Calculated properties

According to PBEsol, SnSiO4 (P21) has a computed Eg (direct) of 2.575 eV.
At the HSE06 level, tetragonal Ca2 La1 Li1 O12 Ti4 (I4/mmm, no. 139) (at a pressure of 16 GPa) shows a computed Eg (direct) of 3.596 eV.
At the HSE03 level, tetragonal Mg1 O6 Sr2 Te1 (P4/mmm, no. 123) (at a pressure of 4 GPa) shows a computed Eg (direct) of 0.606 eV.
According to rSCAN, ScIn2GaO6 (R3) has a computed Eg (direct) of 3.227 eV.
At the HSE06@PBE level, monoclinic O5 Pb1 Se2 (P2₁/c, no. 14) (uniaxial [010] strain of -0.5%) shows a computed Eg (direct) of 4.550 eV.
At the GW (G0W0@PBE) level, LaInS3 (P3m1) shows a computed Eg (direct) of 2.322 eV.
According to PBE0, monoclinic In3 N8 Sc4 Y1 (Pm, no. 6) has a computed Eg (direct) of 2.811 eV.
At the PBEsol level, monoclinic Cd2 O4 S1 (P2/c, no. 13) shows a computed Eg (direct) of 2.353 eV.